Computed values

We ran DFT-LDA on a neutral oxygen interstitial in orthorhombic molybdenum monoboride (28-atom supercell, Mo-rich conditions) (remark: doubtful: it includes the strain energy of another functional's geometry) and found that its formation energy is 2.37 eV. We ran DFT (PBE) on ordered In0.5Ga0.5P0.75As0.25 in Cmm2, no. 35 and found that its shear modulus (Hill average) is 37.07 GPa, its Young's modulus (Hill average) is 93.09 GPa, its Poisson's ratio (Hill average) is 0.256, its Vickers hardness (empirical estimate) is 5.597 GPa, its longitudinal speed of sound in a polycrystal is 4.957 km/s and its transverse speed of sound in a polycrystal is 2.840 km/s. When HfZr2Se5Te in Cm, no. 8 is calculated with PBE+rVV10L (remark: doubtful: it includes the strain energy of another functional's geometry), the formation energy is -1.25 eV/atom. When a (001) thin film of MnAlGe (manganese aluminum germanide) (~12 Å thick, outermost Al replaced by Mg) is calculated with DFT (PBE), the net magnetic moment is 0.62 μB/atom. When Mg4Ge2SnSiN8 in P1 is calculated with DFT-LDA, the energy of mixing from Mg2GeSiN4 and Mg2GeSnN4 in the Pc structure is 18.25 meV/atom. We ran DFT (PBE) on a (1 0 0)-oriented surface of monoclinic tungsten diphosphide (14.9 Å thin film) and found that its surface energy is 1.52 J/m2. We ran DFT (PBE) on a (1 0 0)-oriented surface of C54 titanium disilicide (3.6 Å thin film) (remark: doubtful: it includes the strain energy of another functional's geometry) and found that its surface energy is 1.96 J/m2. We ran LAK on ordered Ta3Ge0.5Si0.5 in Pm-3, no. 200 and found that its density of states within about 0.4 eV of the Fermi level is 0.841 states/eV per atom. We ran DFT-LDA on LaYTa2O8 in P2, no. 3 and found that its calculated band gap is 3.84 eV. We ran MACE-MPA-0 (machine-learned potential) on CdAgAsO4 in Cmcm, no. 63 and found that its volume is 14.2 Å³/atom. We ran DFT (PBEsol) on the (11-20) surface of FeCoNi in P3m1 (3.7 Å film) and found that its mean distance to the nearest neighbour is 2.328 Å, its distance between the film's outermost nuclei is 2.372 Å and its shortest distance between two atoms is 2.204 Å. We ran PBE+D3(BJ) on ordered W0.5Mo0.5S0.5Se1.5 in P3m1, no. 156 and found that its calculated widest gap near the Fermi level is 0.453 eV and its calculated gap between filled and empty levels is 0.453 eV.